Simulation summary

| Compound | Case | Functional | Remark | Energy change on moving Al from the slab center to the given site (negative if downhill) [eV per Al] |
|---|---|---|---|---|
| freestanding HfO<sub>2</sub> membrane with (100) faces and 6 cation layers, derived from the polar oIII polymorph (Pca2_1) | polar axis c, 1×2 cell, bare, doped with 1 Al for Hf and 1 interstitial H per 51 Å² cell, dopants in the second cation layer | one-shot HSE06 on r2SCAN+rVV10 orbitals and geometries | the same calculation in r2SCAN+rVV10 missed its lab check; includes a lasting rearrangement of the host; the doped film is only metastable with the dopants in the middle | -0.865 |
| freestanding ZrO<sub>2</sub> membrane with (001) faces and 6 cation layers, derived from the polar oIII polymorph (Pca2_1) | polar axis c, 1×2 cell, with 2 × (OH⁻ added on the positive face and H⁺ added on the negative face), doped with 1 Al for Zr and 1 interstitial H per 53 Å² cell, dopants in the outermost cation layer at the polarization's positive face | r2SCAN+rVV10 | this method missed its lab check | -1.428 |